{"formula": "gas-phase dissociative electron attachment e⁻ + Ta(vinyl)F4 → Ta(vinyl)F3 + F⁻", "xc": "CCSD(T)//ωB97X-D3(BJ)", "remark": "not checked against measurements", "thermochemical threshold E_th(0 K) [eV]": 2.78}
{"formula": "the gas-phase dissociative ionization e⁻ + Hf(NMe2)3(OAc) → Hf(NMe2)3⁺ + OAc + 2 e⁻", "xc": "PBE0-D3(BJ)//ωB97X-D3(BJ)", "remark": "not checked against measurements", "thermochemical threshold E_th(0 K) [eV]": 10.84}